HfGeO4 (P-4m2), on the lattice of HfTiO4; SevenNet-l3i5 (machine-learned potential); lowest optical phonon at the zone centre (negative if imaginary) -130.4 cm⁻¹
ordered Hg<sub>0.4</sub>Zn<sub>0.6</sub>S<sub>0.8</sub>Se<sub>0.2</sub> (Imm2, orthorhombic), +3% shear strain between [100] and [010]; PBEsol; mean electron effective mass 0.07 m_e
Ga<sub>4</sub>Pt<sub>4</sub>YLa (P4mm, tetragonal); PET-OMat-S (machine-learned potential); volume 19.3 Å³/atom
ZrSSe, two-dimensional (2D) nanosheet, +1.6% biaxial strain in its plane; WC+SOC; hole mass (harmonic mean over directions) 0.188 m_e
ordered Hf<sub>0.5</sub>Ti<sub>0.5</sub>I<sub>4</sub> (P2, monoclinic), +1% uniaxial strain along [010]; PBE+D3(BJ); volume 38.4 Å³/atom
FePtKF<sub>5</sub> (Imma, orthorhombic); PBE+U; volume 16.2 Å³/atom
ordered CdS<sub>0.8</sub>Te<sub>0.2</sub> (R3m, rhombohedral), -0.75% uniaxial strain along [0001]; Stillinger-Weber (force field); volume 26.4 Å³/atom
InNaTe<sub>2</sub> (I4/mcm, tetragonal), at 0.5 GPa; GLLB-SC; hole mass (harmonic mean over directions) 0.539 m_e
CrNb<sub>3</sub>N<sub>4</sub> (Imm2, orthorhombic), at 6 GPa; PBEsol; density of states at the Fermi level 0.361 states/eV per atom
rubidium graphite (P6/mmm, hexagonal), +3% biaxial strain in the (0001) plane; PBE; lattice constant a 5.122 Å; lattice constant c 5.666 Å; density 2.342 g/cm³; mean distance to the nearest neighbour 1.668 Å; shortest distance from Rb to its first shell of neighbours 3.197 Å; longest distance from Rb to its first shell of neighbours 3.197 Å
ordered Ge<sub>0.5</sub>Si<sub>0.5</sub>C (P3m1, trigonal), P3m1 order with 12% unlike pairs; LDA (remark: doubtful: it includes the strain energy of another functional's geometry); formation energy 0.09 eV/atom
Pb3Ti2SnO9 (Cm), +1.5% shear strain between [001] and [010]; PBEsol; mean electron effective mass 1.40 m_e
GaB<sub>2</sub>Sb<sub>2</sub>P (Amm2, orthorhombic); r2SCAN+rVV10; density 4.391 g/cm³; mean distance to the nearest neighbour 2.081 Å; lattice constant a 7.578 Å; lattice constant b 3.653 Å; lattice constant c 19.99 Å
ordered Ba<sub>0.5</sub>Sr<sub>0.5</sub>TiO<sub>3</sub> (I4mm, tetragonal), +4.5% uniaxial strain along [100]; PBEsol (remark: without LO-TO splitting); highest zone-center phonon frequency 765 cm-1
GeSc<sub>2</sub>Se<sub>2</sub>Te<sub>2</sub> (Imm2, orthorhombic); PET-OMat-S (machine-learned potential); volume 26.9 Å³/atom
ordered Hf<sub>0.5</sub>Zr<sub>0.5</sub>SiO<sub>4</sub> (I-4m2, tetragonal); PBEsol; volume 10.8 Å³/atom